According to PBEsol, a (11-20)-oriented surface of anti-CdCl2-type Cs<sub>2</sub>O (space group #166) (film 10.3 angstroms in thickness) has a VBM depth below vacuum of 2.3 eV.
At the MACE-MPA-0 (machine-learned potential) level, a (100)-oriented surface of cristobalite-type AlPO<sub>4</sub> (space group #82) (film 7.6 angstroms in thickness) shows a surface energy per unit area of 1.1 J m⁻².
At the PW91 level, NbWCN (space group Pmm2) shows a DOS within ~0.4 eV of E<sub>F</sub> of 0.127 states/eV per atom.
According to PBEsol, Au2CuSn (space group P4mm) has a DOS within ~0.4 eV of E<sub>F</sub> of 0.283 states/eV per atom.
According to HSE06@PBE, AsSbSe<sub>2</sub>Te (space group #160) has a theoretical smallest direct gap of 0.539 eV.
According to WC, TaNbP2O10 (space group P4mm) (remark: doubtful) has a hole effective mass (harmonic mean over directions) of 1.832 mₑ.
At the r²SCAN level, Al2GaInO6 (space group R3) (remark: doubtful) shows a hole effective mass (harmonic mean over directions) of 2.249 mₑ.
At the PBEsol level, a (10-10)-oriented surface of hexagonal ZnTe (space group #186) (film 3.7 angstroms in thickness) shows a VBM depth below vacuum of 5.4 eV. When ZnTe (F-43m) is measured, the ionisation energy is 5.79 eV.
According to PBE, CsTlTiF<sub>6</sub> (space group #156) (remark: doubtful) has an average electron effective mass of 7.76 mₑ.
At the PBEsol level, a sheet of WMoSe4 (space group Pmmn) (2 layers) shows a VBM depth below vacuum of 5.1 eV.
According to PBEsol, SnSeS (space group #74) has a mass per unit volume of 5.132 g cm⁻³, an avg. NN distance r<sub>NN</sub> of 2.623 angstrom, a unit-cell edge length a of 7.396 angstrom, a unit-cell edge length b of 7.633 angstrom, a lattice constant c of 10.53 angstrom and an average distance d<sub>avg</sub> from S to the 3 nearest atoms of 2.586 angstrom.
At the PBE level, a (11-20)-oriented surface of AlBNP (space group #156) (film 11.1 angstroms in thickness) shows a CBM depth below vacuum of 3.5 eV.
According to PBEsol0, Cd substituting for Ga in Ga<sub>2</sub>MoO<sub>6</sub> (space group #136) (1/8 substitution) has a theoretical E<sub>gap</sub> (HOMO-LUMO) of 1.739 eV, a M<sub>tot</sub> per cell of 1 μ_B and a maximum site-projected spin moment of 0.683 μ_B.
At the PBEsol level, a (10-10)-oriented surface of W<sub>2</sub>Mo (space group #164) (film 3.9 angstroms in thickness) shows a DOS within ~0.2 eV of E<sub>F</sub> of 1.019 states/eV per atom.
According to CHGNet 0.3.0 (machine-learned potential), the (10-10) surface of NiAs-type CrTe (space group P63/mmc) (3.5 Å film) has a surface energy per unit area of 0.4 J m⁻².
According to PBE, a neutral Mg-on-Ta antisite in MgTaNbO<sub>6</sub> (space group #113) (36-atom host supercell, chemical potentials taken from the elemental phases) (remark: doubtful: it includes the strain energy of another functional's geometry) has a ΔE<sub>f</sub> of 8.1 eV.